Simulation summary

formula, space group, case, method, result, lab value
trigonal MgCdPI, No. 156, ε_biax = -1% in the (0001) plane, PBEsol+D3(BJ), frequency of the lowest Γ-point optical mode (negative values denote imaginary frequencies) 33.02 cm^-1, -
tetragonal YTaS4, No. 115, -, MACE-MPA-0 (machine-learned potential), frequency of the lowest Γ-point optical mode (negative values denote imaginary frequencies) -26.01 cm^-1, -
trigonal Cd2AsCl, No. 156, -, PET-OMAD-S+D3(BJ) (machine-learned potential), frequency of the lowest Γ-point optical mode (negative values denote imaginary frequencies) 25.30 cm^-1, -
tetragonal BaAlS2F, No. 123, -, PET-MAD-S 1.6 (machine-learned potential), frequency of the lowest Γ-point optical mode (negative values denote imaginary frequencies) -128.3 cm^-1, -
trigonal CaMg2As2, No. 164, -, DFT-PBE, frequency of the lowest Γ-point optical mode (negative values denote imaginary frequencies) 107.1 cm^-1; average electronic part of the relative permittivity 9.086; n_∞ (orientational average) 3.014, -
GaN (gallium nitride), -, -, DFT-PBE, frequency of the lowest Γ-point optical mode (negative values denote imaginary frequencies) 136.4 cm^-1; average electronic part of the relative permittivity 6.033; n_∞ (orientational average) 2.456, "electronic permittivity 5.5, refractive index 2.35 (wurtzite, at 1000 nm)"
hexagonal Li2MgPb, No. 194, -, WC, frequency of the lowest Γ-point optical mode (negative values denote imaginary frequencies) 26.65 cm^-1, -
CrS2, -, sheet, PET-OMat-S (machine-learned potential), frequency of the lowest Γ-point optical mode (negative values denote imaginary frequencies) 264.9 cm^-1, -
rock-salt ZrN, Fm-3m, -3% biaxial strain in the (001) plane, MACE-MPA-0 (machine-learned potential), frequency of the lowest Γ-point optical mode (negative values denote imaginary frequencies) 398.5 cm^-1, -
rhombohedral GeSi11, No. 146, -, PET-OMat-S (machine-learned potential), frequency of the lowest Γ-point optical mode (negative values denote imaginary frequencies) 105.2 cm^-1, -
tetragonal Pd2Pt3, No. 139, -, EAM (force field), frequency of the lowest Γ-point optical mode (negative values denote imaginary frequencies) 65.73 cm^-1, -
cubic cobalt monogermanide, -, pressurized to 2 GPa, PET-MAD-S 1.6 (machine-learned potential), frequency of the lowest Γ-point optical mode (negative values denote imaginary frequencies) 141.9 cm^-1, -
GaAlNP, Pm, -, PET-OMat-S (machine-learned potential), frequency of the lowest Γ-point optical mode (negative values denote imaginary frequencies) 71.80 cm^-1, -
trigonal C2Si, No. 156, ε_biax = -2.4% in the (0001) plane, non-SCC DFTB (tight binding), frequency of the lowest Γ-point optical mode (negative values denote imaginary frequencies) 254.6 cm^-1, -
cubic Sc3CdC, No. 221, -, DFT-PBE, frequency of the lowest Γ-point optical mode (negative values denote imaginary frequencies) 119.6 cm^-1, -
MgO (magnesium oxide), -, ε_biax = +1.2% in the (001) plane, DFT-PBE, frequency of the lowest Γ-point optical mode (negative values denote imaginary frequencies) 335.2 cm^-1; average electronic part of the relative permittivity 3.186; n_∞ (orientational average) 1.785; extraordinary minus ordinary refractive index -0.014, "unstrained MgO (Fm-3m): refractive index 1.736 (mean index); unstrained MgO (NaCl type, Fm-3m): electronic permittivity 2.95 (infrared reflectivity oscillator fit)"
tetragonal NiCuAl2, No. 123, -, DFT-PBE, frequency of the lowest Γ-point optical mode (negative values denote imaginary frequencies) 137.9 cm^-1, -
tetragonal SiO2 (silica), No. 141, -, DFT-PBEsol, frequency of the lowest Γ-point optical mode (negative values denote imaginary frequencies) 337.6 cm^-1; average electronic part of the relative permittivity 3.256, "SiO2 (amorphous): electronic permittivity 2.13 (293 K, square of refractive index)"
L10 NiFe, No. 123, "+2% biaxial strain parallel to (001), zero out-of-plane strain", EAM (force field), frequency of the lowest Γ-point optical mode (negative values denote imaginary frequencies) 316.1 cm^-1, -
2H delafossite silver cobalt oxide, -, -, DFT-PBE, frequency of the lowest Γ-point optical mode (negative values denote imaginary frequencies) 43.69 cm^-1, -
tetragonal AgAl3, No. 123, "-3% biaxial strain parallel to (001), zero out-of-plane strain", EAM (force field), frequency of the lowest Γ-point optical mode (negative values denote imaginary frequencies) 114.8 cm^-1, -
monoclinic Ta3W4Ag, No. 6, -, SevenNet-0 (machine-learned potential), frequency of the lowest Γ-point optical mode (negative values denote imaginary frequencies) 37.77 cm^-1, -
cubic GaRu3C, No. 221, -, optB86b-vdW, frequency of the lowest Γ-point optical mode (negative values denote imaginary frequencies) -72.93 cm^-1, -
tetragonal HfZrO4 (HZO), No. 115, ε_biax = -1% in the (001) plane, DFT-PBEsol, frequency of the lowest Γ-point optical mode (negative values denote imaginary frequencies) 114.9 cm^-1; average electronic part of the relative permittivity 5.358, -